La2Au3InAl4 (space group P-4m2) | DFT (r2SCAN) | average atomic basin volume of lanthanum from Bader analysis 22.9 Å3 | average atomic basin volume of gold from Bader analysis 33.4 Å3 | average atomic basin volume of indium from Bader analysis 25.8 Å3 | average atomic basin volume of aluminum from Bader analysis 10.4 Å3
LiLa2MnSe5 (space group Cmc21) | DFT (r2SCAN) | average atomic basin volume of lithium from Bader analysis 3.8 Å3 | average atomic basin volume of lanthanum from Bader analysis 21.4 Å3 | average atomic basin volume of manganese from Bader analysis 12.4 Å3 | average atomic basin volume of selenium from Bader analysis 31.0 Å3
C3H19NNa2O12P2 (space group P-1) | r²SCAN+rVV10 | average atomic basin volume of sodium from Bader analysis 8.4 Å3 | average atomic basin volume of carbon from Bader analysis 8.0 Å3 | average atomic basin volume of phosphorus from Bader analysis 3.5 Å3 | average atomic basin volume of oxygen from Bader analysis 17.2 Å3 | average atomic basin volume of nitrogen from Bader analysis 12.8 Å3 | average atomic basin volume of hydrogen from Bader analysis 2.7 Å3
Sc5Si3 (space group P63/mcm) | DFT (r2SCAN) | average atomic basin volume of scandium from Bader analysis 12.8 Å3 | average atomic basin volume of silicon from Bader analysis 30.2 Å3
SrCaSn (space group Pnma) | DFT (r2SCAN) | average atomic basin volume of strontium from Bader analysis 24.0 Å3 | average atomic basin volume of calcium from Bader analysis 17.1 Å3 | average atomic basin volume of tin from Bader analysis 63.9 Å3
Mg4Rh5Ir (space group P4/mmm) | DFT (r2SCAN) | average atomic basin volume of magnesium from Bader analysis 5.1 Å3 | average atomic basin volume of rhodium from Bader analysis 21.9 Å3 | average atomic basin volume of iridium from Bader analysis 16.4 Å3
Sr(SH)2·2H2O (space group C2/m) | r²SCAN+rVV10 | average atomic basin volume of strontium from Bader analysis 19.1 Å3 | average atomic basin volume of oxygen from Bader analysis 19.0 Å3 | average atomic basin volume of hydrogen from Bader analysis 3.6 Å3 | average atomic basin volume of sulfur from Bader analysis 31.2 Å3
Bi4Te3Se3 (space group R3m) | r²SCAN+rVV10 | average atomic basin volume of bismuth from Bader analysis 25.7 Å3 | average atomic basin volume of tellurium from Bader analysis 40.6 Å3 | average atomic basin volume of selenium from Bader analysis 31.8 Å3
Zr4NiC3 (space group P6_3/mmc) | DFT (r2SCAN) | average atomic basin volume of zirconium from Bader analysis 12.4 Å3 | average atomic basin volume of nickel from Bader analysis 20.2 Å3 | average atomic basin volume of carbon from Bader analysis 14.6 Å3
Zr12In3Sb (space group Pmmm) | DFT (r2SCAN) | average atomic basin volume of zirconium from Bader analysis 20.0 Å3 | average atomic basin volume of indium from Bader analysis 29.1 Å3 | average atomic basin volume of antimony from Bader analysis 31.1 Å3
Ca3Y3MnS8 (space group R-3m) | DFT (r2SCAN) | average atomic basin volume of calcium from Bader analysis 13.2 Å3 | average atomic basin volume of yttrium from Bader analysis 14.7 Å3 | average atomic basin volume of manganese from Bader analysis 12.0 Å3 | average atomic basin volume of sulfur from Bader analysis 31.0 Å3
BeThN2 (space group Cmcm) | DFT (r2SCAN) | average atomic basin volume of beryllium from Bader analysis 1.7 Å3 | average atomic basin volume of thorium from Bader analysis 17.1 Å3 | average atomic basin volume of nitrogen from Bader analysis 14.2 Å3
Na3Ba3As2P (space group P-62m) | r²SCAN+rVV10 | average atomic basin volume of sodium from Bader analysis 10.7 Å3 | average atomic basin volume of barium from Bader analysis 30.4 Å3 | average atomic basin volume of arsenic from Bader analysis 45.6 Å3 | average atomic basin volume of phosphorus from Bader analysis 49.2 Å3
YPt2CuGa (space group I-4m2) | DFT (r2SCAN) | average atomic basin volume of yttrium from Bader analysis 14.4 Å3 | average atomic basin volume of platinum from Bader analysis 23.9 Å3 | average atomic basin volume of copper from Bader analysis 13.0 Å3 | average atomic basin volume of gallium from Bader analysis 13.5 Å3
CoNi (space group P-6m2) | DFT (r2SCAN) | average atomic basin volume of cobalt from Bader analysis 10.5 Å3 | average atomic basin volume of nickel from Bader analysis 10.7 Å3
CrFe2Rh (space group Pmm2) | DFT (r2SCAN) | average atomic basin volume of chromium from Bader analysis 10.7 Å3 | average atomic basin volume of iron from Bader analysis 12.0 Å3 | average atomic basin volume of rhodium from Bader analysis 16.8 Å3
Nb4Zn5 (space group I4/mmm) | DFT (r2SCAN) | average atomic basin volume of niobium from Bader analysis 16.6 Å3 | average atomic basin volume of zinc from Bader analysis 15.6 Å3
C12H8Cl2N2Pb (space group C2/c) | r²SCAN+rVV10 | average atomic basin volume of nitrogen from Bader analysis 14.0 Å3 | average atomic basin volume of hydrogen from Bader analysis 6.5 Å3 | average atomic basin volume of lead from Bader analysis 25.8 Å3 | average atomic basin volume of carbon from Bader analysis 10.1 Å3 | average atomic basin volume of chlorine from Bader analysis 35.3 Å3
TiMo2Ga2 (space group P4/mbm) | DFT (r2SCAN) | average atomic basin volume of titanium from Bader analysis 11.0 Å3 | average atomic basin volume of molybdenum from Bader analysis 18.0 Å3 | average atomic basin volume of gallium from Bader analysis 14.8 Å3
ZnTi2Se4 (space group Fd-3m) | DFT (r2SCAN) | average atomic basin volume of zinc from Bader analysis 14.7 Å3 | average atomic basin volume of titanium from Bader analysis 10.6 Å3 | average atomic basin volume of selenium from Bader analysis 29.4 Å3
AuScTe2 (space group Amm2) | r²SCAN+rVV10 | average atomic basin volume of gold from Bader analysis 23.1 Å3 | average atomic basin volume of scandium from Bader analysis 12.1 Å3 | average atomic basin volume of tellurium from Bader analysis 32.5 Å3
Sr2TmTaO6 (space group P2_1/c) | DFT (r2SCAN) | average atomic basin volume of strontium from Bader analysis 16.4 Å3 | average atomic basin volume of thulium from Bader analysis 11.8 Å3 | average atomic basin volume of tantalum from Bader analysis 8.9 Å3 | average atomic basin volume of oxygen from Bader analysis 14.1 Å3
LaRhAuAl2 (space group P4/nmm) | DFT (r2SCAN) | average atomic basin volume of lanthanum from Bader analysis 21.6 Å3 | average atomic basin volume of rhodium from Bader analysis 25.5 Å3 | average atomic basin volume of gold from Bader analysis 34.5 Å3 | average atomic basin volume of aluminum from Bader analysis 8.6 Å3
Pt2AuGa (space group P4/mmm) | DFT (r2SCAN) | average atomic basin volume of platinum from Bader analysis 17.5 Å3 | average atomic basin volume of gold from Bader analysis 17.1 Å3 | average atomic basin volume of gallium from Bader analysis 9.7 Å3